Ge dangling bond (backed by two Si and one Ge) with N in place of the Ge near the interface of SiO2 on relaxed Si0.25Ge0.75(001), distance from interface 1 into the Si0.25Ge0.75: 0.9 Å; HISS (remark: one site in one model; a metastable level in HSE06; the same calculation in HSE06 missed its lab check); transition level above valence band of Si0.25Ge0.75 (0/-1): 1.03 eV; transition level above valence band of Si0.25Ge0.75 (-1/-2): 1.05 eV